Computed values

interstitial H near the interface of nitrided SiO2 on Si(110), host a-SiO2, depth from interface 1: 0.5 Å, bonded neighbors: 1 N at q = +1, 1 Si at q = -1
functional: r2SCAN meta-GGA
remark: one site in one model; shallow levels aren't counted
q for all EF within the Si band gap: 1 e

complex of one oxygen vacancy and 2 fluorine atoms near the interface of Si4O5N2 on Si(001), 0.6 Å from interface 2 on the Si side
functional: TASK
remark: one site in one model; shallow levels aren't counted
q for all EF within the Si band gap: 0.00 e

regular Si atom (as a self-trapping site) near the interface of HfO2/SiO2 on Si(110), 1.6 Å inside a-SiO2, from interface 3, the second interface of SiO2 with HfO2, at a 4-fold O-coordinated site
functional: TASK
remark: one site in one model; shallow levels aren't counted
q for all EF within the Si band gap: 0.00 e